Computed values

Formula & Symmetry & Functional & Result \\
\hline
monoclinic Ca3Pt2Ge4 & No. 12 & r²SCAN & EFG Vzz (Pt) 18.0 ×10²¹ V/m²; quadrupole asymmetry parameter for platinum 0.17 \\
rhombohedral Y8CN3 & No. 166 & r²SCAN+rVV10 & EFG Vzz (C) 0.67 ×10²¹ V/m²; quadrupole asymmetry parameter for carbon 0.00; EFG Vzz (N) -0.57 ×10²¹ V/m²; quadrupole asymmetry parameter for nitrogen 0.96; magnitude of the N quadrupole coupling constant 0.283 MHz; N NQR frequency ν_NQR (highest line) 0.280 MHz \\
rhombohedral Cs2Ag2Cd & No. 166 & r²SCAN+rVV10 & EFG Vzz (Cs) -5.62 ×10²¹ V/m²; quadrupole asymmetry parameter for cesium 0.00; magnitude of the Cs quadrupole coupling constant 0.466 MHz; Cs NQR frequency ν_NQR (highest line) 0.100 MHz; EFG Vzz (Ag) 11.8 ×10²¹ V/m²; quadrupole asymmetry parameter for silver 0.00 \\
tetragonal VMnIrGa & No. 119 & r²SCAN & EFG Vzz (Mn) 0.46 ×10²¹ V/m² \\
tetragonal SrAuGe3 & No. 107 & r²SCAN & EFG Vzz (Au) -6.42 ×10²¹ V/m²; quadrupole asymmetry parameter for gold 0.00 \\
Ca2Mg3Ir2 & C2/m & r²SCAN & EFG Vzz (Ir) -14.7 ×10²¹ V/m²; quadrupole asymmetry parameter for iridium 0.94 \\
tetragonal CaIrGa5 & No. 123 & r²SCAN & EFG Vzz (Ir) 2.90 ×10²¹ V/m²; quadrupole asymmetry parameter for iridium 0.00 \\
rhombohedral Ba8RhPt3 & No. 166 & r²SCAN+rVV10 & EFG Vzz (Pt) -4.91 ×10²¹ V/m²; quadrupole asymmetry parameter for platinum 0.09 \\
rhombohedral Na2AuZn3 & No. 166 & r²SCAN & EFG Vzz (Au) -12.2 ×10²¹ V/m²; quadrupole asymmetry parameter for gold 0.00 \\
MoNiPt2 & I4/mmm & r²SCAN & EFG Vzz (Mo) 1.57 ×10²¹ V/m²; magnitude of the Mo quadrupole coupling constant 0.837 MHz; Mo NQR frequency ν_NQR (highest line) 0.251 MHz \\
Ca2Pt6AlB & R-3m & r²SCAN & EFG Vzz (Pt) -25.3 ×10²¹ V/m²; quadrupole asymmetry parameter for platinum 0.10 \\
orthorhombic BaAu & No. 63 & r²SCAN & EFG Vzz (Au) 9.43 ×10²¹ V/m²; quadrupole asymmetry parameter for gold 0.64 \\